{"formula": "In₂AgSr", "sg": "No. 63", "xc": "DFT (r2SCAN)", "mean Bader charge (Sr) [e]": 1.35, "mean Bader charge (Ag) [e]": -0.75, "mean Bader charge (In) [e]": -0.30}
{"formula": "BiTaTi₄", "sg": "No. 2", "xc": "DFT (r2SCAN)", "mean Bader charge (Ti) [e]": 0.60, "mean Bader charge (Ta) [e]": -1.04, "mean Bader charge (Bi) [e]": -1.37}